First-principles data

| formula | symmetry | system | functional | remark | result |
|---|---|---|---|---|---|
| bare Mo(110) | - | reaction RuCpEt(CO)2 → Ru(C5H5)(CO)2* + Et* (RuCpEt(CO)2 = dicarbonyl(cyclopentadienyl)(ethyl)ruthenium), 1.12 nm² cell, gas at 10 Pa | transition-state theory on rev-vdW-DF2//r2SCAN+rVV10 | this method missed its lab check on sticking probabilities; with estimated vibrations | log10 of the net rate per site in s⁻¹, ignoring competing reactions (150 °C) 4.2; log10 of the net rate per site in s⁻¹, ignoring competing reactions (250 °C) 4.2; log10 of the net rate per site in s⁻¹, ignoring competing reactions (350 °C) 4.1; log10 of the net rate per site in s⁻¹, ignoring competing reactions (450 °C) 4.1 |
| divanadium nitride (V₂N) | P3̄1m, no. 162 | Cuᵢ migration | optB86b-vdW on r2SCAN geometries | not checked against measurements | migration barrier (within the (001) plane) 1.06 eV; migration barrier (in all three dimensions) 2.13 eV; solution energy at the highest saddle (against bulk Cu) 5.79 eV |
| diffusion of subsurface H toward the Ru(101̄0) surface | - | 1.4 H nm⁻², initial state: lowest-energy site 2.15–4.3 Å deep, final state: lowest-energy site ≤ 2.15 Å deep | r2SCAN+rVV10 on rescaled rev-vdW-DF2 geometries | - | overall barrier (without zero-point energy) 0.75 eV |
| N vacancy in a stack of amorphous Ta₂O₅ sandwiched between TiN(001) electrodes, with an excess of 5.2 O per nm² | - | electrode site coordinated to 6 Ti, 4.3 Å in from interface 1, density per area 8.6×10¹³ cm⁻² | DFT (r2SCAN) | one site in one model; only its sign was checked against measurements | shift of the electron barrier (positive if the effective work function rises) 0.04 eV |
| amorphous Si₃N₄, surface groups: 4.3 NH₂/nm² + 4.3 NH/nm² | - | reaction N-H* + MoO2Cl2 → N-MoO2Cl* + HCl at a full inhibitor layer of butylamine (bound by BuNH2 → C4H11N*; 1.7 per nm²), supercell area 1.16 nm², p_gas = 10 Pa | transition-state theory on r2SCAN+rVV10 | not checked against measurements; an unconfirmed saddle; its edge-sharing tetrahedra may be unusually reactive; one patch of a glass that a learned potential made; the slab has a lower form; with estimated vibrations | log10 of the prefactor of the reaction from the adsorbed state in s⁻¹ (400 °C) 13.2; log10 of the rate constant of the reaction from the adsorbed state in s⁻¹ (400 °C) 8.9 |
| a-InGaZnO (In:Ga:Zn = 1:3:2) | - | Ga atom (neighbours O at 1.81, 1.88 and 1.90 Å; nearest metal Zn at 2.92 Å; 1.73 Å from the defect) with the most spin in its sphere at an O vacancy (charge +1; the missing O was bonded to 2 Ga and 1 Zn; nearest metals Ga at 1.7 Å, Ga at 1.8 Å, Zn at 2.0 Å, Ga at 2.7 Å and Zn at 3.4 Å) | DFT (r2SCAN) | not checked against measurements; a learned potential made the glass; this method's Ga and In couplings were 30 to 70% too small in two measured radicals; the isotropic part lacks core polarization; this form is never the stable one in HSE06 | isotropic ⁶⁹Ga hyperfine coupling 1627 MHz; principal ⁶⁹Ga hyperfine value (smallest in size) 1557 MHz; principal ⁶⁹Ga hyperfine value (middle in size) 1560 MHz; principal ⁶⁹Ga hyperfine value (largest in size) 1763 MHz |
| the gas-phase ligand exchange MoF6 + SiH2I2 → MoF5I + SiH2FI | - | - | r2SCAN-D4//ωB97X-D3(BJ) | not checked against measurements | reaction enthalpy at 298 K -19.2 kJ/mol |
| gas-phase DEA pathway of SiF₃(OH) with SiF₃⁻ as the ionic fragment and OH as the neutral fragment | - | - | r2SCAN-D4//ωB97X-D3(BJ) | not checked against measurements | thermochemical threshold energy at 0 K 3.54 eV |
| Cu (111), bare | - | reaction SiH2I2 → SiH2I* + I*, supercell area 0.88 nm², p_gas = 10 Pa | transition-state theory on r2SCAN+rVV10 | this method missed its lab check on sticking probabilities; an upper limit; no saddle was found; the adsorbed molecule has a nearly broken bond | log10 of the net rate per site in s⁻¹, ignoring competing reactions (150 °C) 4.2; log10 of the net rate per site in s⁻¹, ignoring competing reactions (250 °C) 4.1; log10 of the net rate per site in s⁻¹, ignoring competing reactions (350 °C) 4.1; log10 of the net rate per site in s⁻¹, ignoring competing reactions (450 °C) 4.1 |
| gaseous RhS2⁻ | - | singlet, anion of: rhodium disulfide | ωB97X-D3(BJ) | a ground state's spin is unsure; lacks the spin-orbit correction | Rh-S distance (center to ligand) 2.069 Å; S-Rh-S angle 129 degrees |
| the gas-phase dissociative ionization e⁻ + PH2(OtBu) → PH2 + OtBu⁺ (rearranged) + 2 e⁻ | - | - | PBE0-D3(BJ)//ωB97X-D3(BJ) | not checked against measurements | thermochemical threshold energy at 0 K 9.09 eV |
| SiMe3(NMe2) adsorbed on amorphous HfO2 with 6.7 F per nm² | - | molecular adsorption, coverage 0.84 nm⁻² | ωB97M-V//r2SCAN+rVV10 | not checked against measurements; one small patch, and a learned potential made the glass; the surface is metastable, as it has a lower form | adsorption energy (negative if bound) -1.67 eV |
| gallium mononitride (GaN) | - | nickel interstitial defect (Niᵢ), M_tot = 2 μ_B at q = +2, M_tot = 1 μ_B at q = +1 | HISS | the carrier changes its orbital on the way; from an extrapolated curve; such barriers missed their lab check, and real ones can be far lower | classical capture barrier from the configuration-coordinate curves (electron capture at charge +2) 1.09 eV |
| the gas-phase dissociation Y(SiH3)Cl2⁻ → Y(SiH3)Cl + Cl⁻ | - | - | ωB97M-V//ωB97X-D3(BJ) | not checked against measurements | dissociation energy at 0 K 3.35 eV |
| polar orthorhombic (Pca21) HfO₂ with Ca on 3.12% of the cation sites and compensating vacancies on 1.56% of the O sites | - | (001) film, +1% biaxial strain, one Hf₃₁CaO₆₃ SQS | DFT (LDA) | not checked against measurements | mean static permittivity (at fixed strain) 21.9; static permittivity normal to the film (at fixed strain) 22.0; mean optical permittivity 5.09; static permittivity along the long axis a (at fixed strain) 19.6; static permittivity along b (at fixed strain) 24.0; static permittivity along the polar axis c (at fixed strain) 22.0 |
| a single Ru adatom at a B step (with a triangular microfacet) of Pt(111) | - | - | transition-state theory on PBEsol | the same calculation in r2SCAN+rVV10 missed its lab check on barriers | rate per path of hopping along the step's foot (25 °C) 6.0 s⁻¹; rate per path of hopping along the step's foot (100 °C) 1300 s⁻¹; rate per path of hopping along the step's foot (250 °C) 550000 s⁻¹; rate per path of hopping along the step's foot (400 °C) 1.6e+07 s⁻¹ |